Calculated properties

| Compound | Case | Functional | Remark | Result |
|---|---|---|---|---|
| m-phase (P21/c) Hf$_{0.5}$Zr$_{0.5}$O$_2$(001) capacitor with Pt(110) top and bottom electrodes shorted together | 8 cation planes thick, ordered alloy, clamped to the polar phase's lattice, twofold axis a along the polar phase's long axis, fcc Pt strained to fit the film, abrupt single-domain model | TASK on r2SCAN+rVV10 geometries | not checked against measurements; the electrode is strained by up to 5.7%; an electrode reconstructed | electric field across the film thickness (magnitude) 0.0 MV/cm |
| a shorted capacitor of wurtzite Al0.67Sc0.33N (0001) between Mo(110) electrodes | 8 cation planes thick, ordered alloy with zigzag chains of the rarer cation, bcc Mo strained to fit the film, abrupt single-domain model, with Ta in place of the metal of the electrode's first plane at its top interface, polarized toward the top interface | LDA on r2SCAN+rVV10 geometries | not checked against measurements | out-of-plane electric field E$_z$ inside the film (negative if antiparallel to P) 1.9 MV/cm |
| short-circuited TiN(111)/Pca2_1-Hf$_{0.5}$Zr$_{0.5}$O$_2$(001)/TiN(111) heterostructure with each electrode terminated by its Ti plane | 8 cation planes thick, ordered alloy, rock-salt TiN strained to fit the film, abrupt single-domain model, polarization counted from cubic fluorite, with 1/2 O removed and 1/2 F added for each outermost cation at its top interface, polarized away from the top interface | PBEsol on r2SCAN+rVV10 geometries | not checked against measurements; the film became distorted at an interface | out-of-plane electric field E$_z$ inside the film (negative if antiparallel to P) -2.6 MV/cm |
| Pt(111)/wz-Al$_{0.67}$Sc$_{0.33}$N(0001)/Pt(111) heterostructure under short-circuit conditions | 8 cation planes thick, ordered alloy (minority cations in zigzag chains), epitaxially strained fcc Pt, ideally abrupt interfaces, single polar domain, Sc replacing 100% of the film's outermost cations at the top interface, P down, away from the top interface | TASK on r2SCAN+rVV10 geometries | not checked against measurements | out-of-plane electric field E$_z$ inside the film (negative if antiparallel to P) -0.8 MV/cm |